Simulation summary

Calculations on the 90 O atoms in amorphous Ga-Zn oxide (Ga:Zn = 1:1) (defect-free, quenched sample 8) with r2SCAN (remark: not checked against measurements; a learned potential made the glass) yield a σ of the initial-state O 1s CLS over atoms of 0.41 eV, a most negative initial-state O 1s XPS chemical shift from the mean binding energy of -1.04 eV and a maximum initial-state O 1s binding-energy shift relative to the mean over these atoms of 1.09 eV.
Calculations on the mean line of the regular O atoms inside the amorphous SiO2 in a stack of a-SiO2 on (001)-oriented β-Ga2O3 with PBEsol on HSE06 geometries (remark: one small model of the interface) yield a std. dev. over atoms of the initial-state O 1s BE shift of 0.14 eV.